First-principles data

CaMgVI6 (P312) (+2% biaxial strain in the (0001) plane, other dimensions held) was studied in LDA, where its magnetic moment per atom equals 0.33 μB per atom.
Cd4S2TeSe (I-4m2, no. 119) was studied in HSE, where its heat of formation equals -0.53 eV per atom.
Within r²SCAN, Zr2TaC2 (C2/c, no. 15) is found to have a bulk resistivity at room temperature of 25.3 μΩ-cm.
Within MS-B86bl, Ca6ZrS8 (Fm-3m, no. 225) is found to have a heat of formation of -2.06 eV per atom.
Within PET-MAD-S 1.6 (machine-learned potential), Li3AsSe3S (Cm, no. 8) (at the lattice parameters of Li3SbSe3S) (remark: without LO-TO splitting) is found to have a maximum zone-center phonon frequency (no LO-TO splitting) of 362 cm⁻¹.
SnPb3 (Pm-3m, no. 221) was studied in GGA-PBEsol, where its heat of formation equals 0.00 eV per atom.
ordered Cd0.5Zn0.5O (I-42d, no. 122) was studied in GGA-PBEsol, where its lowest zone-centre optic mode frequency (negative when imaginary) equals 85.82 cm⁻¹.
Within HSE, FrKTiCl6 (F-43m, no. 216) is found to have a lowest zone-centre optic mode frequency (negative when imaginary) of 17.29 cm⁻¹.
Within r²SCAN, Ta2O5 (tantalum pentoxide) (Pmmn, no. 59) is found to have a maximum first-shell bond length around oxygen of 2.201 Å.
Within r²SCAN, LaMnAsO6 (P312, no. 149) is found to have a m_e* of 1.23 mₑ.
MgGeP2O8 (C2/m, no. 12) was studied in GGA-PBEsol, where its G_VRH equals 71.37 GPa, its aggregate Young's modulus Y (VRH) equals 170.5 GPa, its Poisson's ratio (Voigt–Reuss–Hill average) equals 0.194, its polycrystalline longitudinal elastic wave velocity v_l equals 7.074 km s⁻¹ and its transverse acoustic velocity v_T in polycrystalline form equals 4.358 km s⁻¹.
Within r²SCAN+SOC, Ti3MoRu4 (Pmmm, no. 47) is found to have a theoretical band-gap energy of 0.00 eV.
Hf2TaW2N5 (P3m1, no. 156) was studied in OFR2, where its DOS near E_F (about ±0.2 eV) equals 0.300 states/eV per atom.
Within HSE, HfPt3B (Pm-3m, no. 221) is found to have an atomic volume of 15.2 Å³ per atom.
Within vdW-DF2, LaAuSi (I-4m2) is found to have a heat of formation of -0.74 eV per atom.
Within r²SCAN, Sn4CGe3 (P-4m2, no. 115) is found to have a lowest zone-centre optic mode frequency (negative when imaginary) of 48.29 cm⁻¹.
Within rigid-ion Morse (force field), Mg4SnSiO8 (P3m1, no. 156) is found to have a lowest zone-centre optic mode frequency (negative when imaginary) of -64.94 cm⁻¹.
Within HSE, Mg4ZnCdS6 (C2/m) is found to have a theoretical minimum direct energy gap of 2.662 eV.
Sc3InGa2N6 (Pmmm) was studied in GGA-PBEsol (remark: doubtful: the gap is so narrow that the bands may be crossed or inverted), where its theoretical minimum direct energy gap equals 0.482 eV.
Within r²SCAN, Sn2HfGeN4 (Cm, no. 8) (remark: without LO-TO splitting) is found to have a maximum zone-center phonon frequency (no LO-TO splitting) of 785 cm⁻¹.
LiCuAl2O4 (R-3m, no. 166) (2/2 SL) was studied in LDA, where its theoretical band-gap energy equals 1.79 eV.
scheelite scandium vanadate (-1.5% biaxial strain parallel to (001)) was studied in r²SCAN+D3(BJ), where its E_strained − E_unstrained equals 5.551 meV/atom and its mean biaxial stress (tension positive) equals -5.864 GPa.
Within HSE, full-Heusler Co2FeAl (-3% biaxial strain in (001), no Poisson relaxation) is found to have a magnetic moment per atom of 1.25 μB per atom. In the lab, unstrained Co2FeAl (Heusler, Fm-3m) shows a saturation moment per atom of 1.24 μB.
Within GGA-PBEsol, K2O (Pnma) is found to have a lowest zone-centre optic mode frequency (negative when imaginary) of 61.69 cm⁻¹, a direction-averaged optical dielectric constant of 3.320 and a static refractive index n(0) averaged over directions of 1.822.